DFT results

[PBE] In in R-3m, (10-11) surface, 11.5 Å film (remark: doubtful): density of electronic states g(E) within roughly 0.2 eV on either side of the Fermi level = 0.623 states/eV per atom
[PBEsol] tetragonal CsFe₂As₂ in No. 139: density of electronic states g(E) within roughly 0.2 eV on either side of the Fermi level = 0.808 states/eV per atom, degree of spin polarisation around EF = -65.14 %, maximum atom-resolved spin moment = 0.930 μB
[PBE] Ti2TaWN2 in P4mm, (110) surface, 6.5 Å film: density of electronic states g(E) within roughly 0.2 eV on either side of the Fermi level = 0.799 states/eV per atom
[LDA+SOC] 1T-tantalum disulfide: density of electronic states g(E) within roughly 0.2 eV on either side of the Fermi level = 0.482 states/eV per atom, mean Fermi velocity ⟨vF⟩ = 5.453 10⁵ m/s
[r2SCAN] CsCl-type TiRu, (110) slab, 8.6 Å thick: density of electronic states g(E) within roughly 0.2 eV on either side of the Fermi level = 0.631 states/eV per atom
[PBE] Au, (111) film, about 12 Å thick, with Ni for the outermost Au: density of electronic states g(E) within roughly 0.2 eV on either side of the Fermi level = 1.448 states/eV per atom, degree of spin polarisation around EF = -76.35 %, maximum atom-resolved spin moment = 0.723 μB
[PBE] fcc nickel, (111) slab, 6.1 Å thick: density of electronic states g(E) within roughly 0.2 eV on either side of the Fermi level = 1.899 states/eV per atom, degree of spin polarisation around EF = -82.80 %, maximum atom-resolved spin moment = 0.687 μB
[r2SCAN] monoclinic PdTa₂S₃Se₃ in No. 8, isolated sheet, 1 monolayer: density of electronic states g(E) within roughly 0.2 eV on either side of the Fermi level = 0.133 states/eV per atom